compound & case & functional & remark & max. Xe depth relative to the highest host atom (positive below, negative above) [Å] & smallest projectile–Pt internuclear distance during the collision [Å] & max. recoil energy (target Pt atoms) [eV] \\
\hline
clean Pt(111) & one impact of a neutral 6.8 eV Xe atom, projectile launched 45° from the normal, aimed to miss one top-layer platinum atom by 1.09 Å and another by 1.00 Å, 0 K substrate & r2SCAN molecular dynamics & one trajectory, not a mean & -1.92 & 2.14 & 1.89 \\